Computed values

ytterbium zinc phosphide YbZn$_{2}$P$_{2}$ (P$\bar{3}$m1, No. 164)
functional: r2SCAN
imaginary part of the interband dielectric function at 3 eV: 10
imaginary part of the interband dielectric function at 5 eV: 15

cobalt aluminum germanide Co$_{2}$Al$_{2}$Ge (P$\bar{3}$m1, No. 164)
functional: r2SCAN
imaginary part of the interband dielectric function at 3 eV: 10
imaginary part of the interband dielectric function at 5 eV: 12

scandium cobalt arsenide ScCo$_{2}$As$_{2}$ (P4/nmm, No. 129)
functional: r2SCAN
imaginary part of the interband dielectric function at 0.5 eV: 41
imaginary part of the interband dielectric function at 0.75 eV: 26
imaginary part of the interband dielectric function at 1 eV: 23
imaginary part of the interband dielectric function at 1.25 eV: 21
imaginary part of the interband dielectric function at 1.5 eV: 17
imaginary part of the interband dielectric function at 2 eV: 20

Ti4ZnC3 (P63/mmc)
functional: r2SCAN
imaginary part of the interband dielectric function at 0.5 eV: 52
imaginary part of the interband dielectric function at 0.75 eV: 46
imaginary part of the interband dielectric function at 1 eV: 42
imaginary part of the interband dielectric function at 1.25 eV: 28
imaginary part of the interband dielectric function at 1.5 eV: 16
imaginary part of the interband dielectric function at 2 eV: 14